First-principles data

formula  case  functional  remark  result
Si DB backed by three Si atoms near the Si(001)/Al2O3 interface  0.5 Å into the Si from interface 2, the lower (001) face of Si against Al2O3, total charge 0, reaction: Si• + H2 → Si-H + H  HISS + transition-state theory with a kT/h prefactor  one path at one site in one model; the released atom ends up bonded, not free; the same calculation in HSE06 missed its lab check  log10 of the zero-point-corrected forward rate per second (at 125 °C) 2.0; log10 of the zero-point-corrected forward rate per second (at 400 °C) 6.7; log10 of the zero-point-corrected reverse rate per second (at 125 °C) 2.0; log10 of the zero-point-corrected reverse rate per second (at 400 °C) 6.7
interfacial O vacancy in the SiO2/Si(001) model 2  5.0 Å into the amorphous SiO2 from interface 1, total charge 0, reaction: Si-Si + H2O → Si-OH + H-Si  HISS + transition-state theory with a kT/h prefactor  one path at one site in one model; may include a change elsewhere in the stack; not checked against measurements  log10 of the zero-point-corrected forward rate per second (at 125 °C) -3.8; log10 of the zero-point-corrected forward rate per second (at 400 °C) 3.3; log10 of the zero-point-corrected reverse rate per second (at 125 °C) -29.8; log10 of the zero-point-corrected reverse rate per second (at 400 °C) -12.1
normal Ga-O bond near the interface of a-Al2O3 on a-In3GaZn2O8  0.4 Å into the amorphous Al2O3 from interface 1, total charge 0, reaction: Ga-O + HF → Ga-F + H-O  r2SCAN+rVV10 + transition-state theory with a kT/h prefactor  one path at one site in one model; not checked against measurements  log10 of the zero-point-corrected forward rate per second (at 125 °C) 9.8; log10 of the zero-point-corrected forward rate per second (at 400 °C) 11.3
regular O atom near the interface of amorphous Al2O3 on ZnO(11-20)  3.5 Å into the amorphous Al2O3 from interface 2, total charge +1, reaction: O-H → H on another O, sought towards the channel's middle  HISS + transition-state theory with a kT/h prefactor  one path at one site in one model; the bonds that change differ from those named; not checked against measurements  log10 of the zero-point-corrected forward rate per second (at 125 °C) 9.7; log10 of the zero-point-corrected forward rate per second (at 400 °C) 11.2; log10 of the zero-point-corrected reverse rate per second (at 125 °C) -1.0; log10 of the zero-point-corrected reverse rate per second (at 400 °C) 4.9
a regular O atom near the interface of amorphous HfO2 on amorphous In2O3  3.2 Å into the amorphous HfO2 from interface 1, total charge +1, reaction: O-H → H on another O, sought towards the channel's middle  r2SCAN + transition-state theory with a kT/h prefactor  one path at one site in one model; not checked against measurements  log10 of the zero-point-corrected forward rate per second (at 125 °C) 9.0; log10 of the zero-point-corrected forward rate per second (at 400 °C) 10.9; log10 of the zero-point-corrected reverse rate per second (at 125 °C) 3.4; log10 of the zero-point-corrected reverse rate per second (at 400 °C) 7.5
an In dangling bond (backed by two As and one O) near the interface of HfO2 on In-terminated InAs(001)  0.3 Å into the InAs from interface 1, the upper cation-terminated (001) face of InAs against HfO2, total charge 0, reaction: In-H → bare In + H in a nearby bond  HISS + transition-state theory with a kT/h prefactor  one path at one site in one model; the bonds that change differ from those named; not checked against measurements  log10 of the zero-point-corrected forward rate per second (at 125 °C) -7.5; log10 of the zero-point-corrected forward rate per second (at 400 °C) 1.1; log10 of the zero-point-corrected reverse rate per second (at 125 °C) 10.1; log10 of the zero-point-corrected reverse rate per second (at 400 °C) 11.5
O vacancy near the amorphous-Al2O3/bixbyite-In2O3(001) interface  0.0 Å into the amorphous Al2O3 from interface 2, total charge +1, reaction: H in the O vacancy → the vacancy + H on a nearby anion  r2SCAN + transition-state theory with a kT/h prefactor  one path at one site in one model; not checked against measurements  log10 of the zero-point-corrected forward rate per second (at 125 °C) -10.3; log10 of the zero-point-corrected forward rate per second (at 400 °C) -0.6
V_O defect in the interface region of a-HfO2 on a-Al2O3  5.5 Å into the amorphous HfO2 from interface 1, total charge +1, reaction: H in the O vacancy → the vacancy + H on a nearby anion  HSE06 + transition-state theory with a kT/h prefactor  one path at one site in one model; not checked against measurements  log10 of the zero-point-corrected forward rate per second (at 125 °C) -25.4; log10 of the zero-point-corrected forward rate per second (at 400 °C) -9.5; log10 of the zero-point-corrected reverse rate per second (at 125 °C) 1.7; log10 of the zero-point-corrected reverse rate per second (at 400 °C) 6.5